Calculated properties

Calculations on a Zn atom (bonded to 4 O at 1.89 to 2.14 Å) in amorphous InGaZnO4 cooled from the melt at 270 K/ps (undefected host, quenched structure no. 2) with r2SCAN meta-GGA (remark: such values missed their lab check; a learned potential made the glass) yield a ⁶⁷Zn quadrupolar coupling constant C_Q of 25.8 MHz and a η (EFG) of 0.44.